Calculated properties

Crystal	Space group	System	Functional	Remark	Result	measured
trirutile Cr2WO6	-	-	LDA+U	not the ground state	maximum local spin moment 2.869 Bohr magnetons	ordered moment 2.14 μB (for Cr, 4.2 K)
YMnGeO5	P-1	-	SOGGA11	-	maximum local spin moment 3.519 Bohr magnetons	-
chromium(III) oxide chloride	-	2D sheet	r2SCAN meta-GGA	-	maximum local spin moment 2.914 Bohr magnetons	-
TiMn2O6(10-10) slab	P-31m	4.1 Å thin film	DFT (PBEsol)	not the ground state	maximum local spin moment 1.626 Bohr magnetons	-
CePdGa6	P4/mmm	Ge atom occupying a Ga lattice site (Ge_{Ga}) (next to 5 Ga), 1/24 substitution	DFT (PBEsol)	-	maximum local spin moment 0.407 Bohr magnetons	-
CaCu3O4	Cmmm	-	r2SCAN meta-GGA	-	maximum local spin moment 0.573 Bohr magnetons	-
A-type gadolinium sesquioxide(0001) slab	-	11.7 Å thin film	r2SCAN meta-GGA	-	maximum local spin moment 6.752 Bohr magnetons	-
ErSeO3Cl(010) slab	Pnma	10.4 Å thin film	HSEsol	-	maximum local spin moment 2.956 Bohr magnetons	-
K2MnHgCl6(110) slab	P-1	10.8 Å thin film	DFT (PBEsol)	not the ground state	maximum local spin moment 4.306 Bohr magnetons	-
HgCoC4N4S4	C2	-	r²SCAN+rVV10	doubtful: it relaxed to a cell whose proportions differ from the given one's by over 8%	maximum local spin moment 2.487 Bohr magnetons	-
TiMnIrSn(110) slab	F-43m	4.4 Å thin film	DFT (PBEsol)	doubtful	maximum local spin moment 2.913 Bohr magnetons	-
GdZnPO	R-3m	-	PBEsol+SOC	-	maximum local spin moment 6.720 Bohr magnetons; maximum absolute local orbital moment 0.027 Bohr magnetons	-
AuCoO2(11-20) slab	R-3m	4.3 Å thin film	DFT (PBEsol)	-	maximum local spin moment 1.867 Bohr magnetons	-
Ac2MnNiO6	C2/m	-	DFT (PBEsol)	-	maximum local spin moment 2.667 Bohr magnetons	-
CoPt4Ni4	I4/mmm	Fe atom occupying a Ni lattice site (Fe_{Ni}), 1/12 substitution	HSE12	-	maximum local spin moment 3.623 Bohr magnetons	-
MgSc2Co	P4/mmm	-	HSE06 hybrid DFT	-	maximum local spin moment 1.691 Bohr magnetons	-
Rb2VF2Br4	I4/mmm	(101) surface, 11.6 Å film	HSE06 hybrid DFT	-	maximum local spin moment 0.759 Bohr magnetons	-
Ga12Al2CN13	C2	-	r²SCAN-L	doubtful: the moment doesn't fit the electron count, so bands are partly filled on this k-mesh	maximum local spin moment 0.224 Bohr magnetons	-
Fe3O4	I41/amd	P substituting for O, 1 in 16	r2SCAN meta-GGA	-	maximum local spin moment 3.939 Bohr magnetons	-
monoclinic zinc molybdenum oxide	-	Ge atom occupying an O lattice site (Ge_{O}) (2-fold site), 6.25% Ge doping	r2SCAN meta-GGA	doubtful: differences from other cells or methods may come from unequal k-meshes, smearings or other settings	maximum local spin moment 1.109 Bohr magnetons	-
zircon-type gadolinium orthovanadate(100) slab	-	10.8 Å thin film	DFT (PBEsol)	-	maximum local spin moment 6.872 Bohr magnetons	-
CmCl3	P63/m	-	HSE06 hybrid DFT	-	maximum local spin moment 6.783 Bohr magnetons	-
hexagonal zinc thioindate	P-3m1	Pb atom occupying an In lattice site (Pb_{In}) (6-fold site), 1/12 substitution	DD-RSH-CAM	-	maximum local spin moment 0.179 Bohr magnetons	-
Li2MnBr4	Cmmm	Cd atom occupying a Li lattice site (Cd_{Li}), 1/8 substitution	r²SCAN+rVV10	-	maximum local spin moment 4.590 Bohr magnetons	-